First-principles data

[r²SCAN] ordered GeAs0.5P0.5 in Aem2, orthorhombic, superlattice with a 2 + 2 repeat: mean interatomic distance between arsenic and its 5 nearest neighbouring atoms = 2.605 Å